DFT results

| crystal | symmetry | system | theory | remark | E_vac − E_CBM [eV] |
|---|---|---|---|---|---|
| BaScAuTe3 | Cmcm | (110) slab, film 4.2 angstroms in thickness | r2SCAN | doubtful: the cells may differ in a second way, such as a distortion that only some of them made, so their differences needn't come from the stated change | 3.85 |
| Ga3Al2P2Sb3 | R3m | (11-20) surface, 6.2 Å film | HSE06 | - | 4.65 |